{"compound": "Zn2Y", "space_group": "#74", "method": "HSEsol", "calculated bandgap energy [eV]": 0.00}
{"compound": "Mo2VB2", "space_group": "#127", "method": "HSE06 hybrid DFT", "calculated bandgap energy [eV]": 0.00}
{"compound": "W2ZrTa3C3", "space_group": "#156", "method": "HSE06 hybrid DFT", "calculated bandgap energy [eV]": 0.00}
{"compound": "Sr2BaS3", "space_group": "#71", "method": "BLYP", "calculated bandgap energy [eV]": 1.99}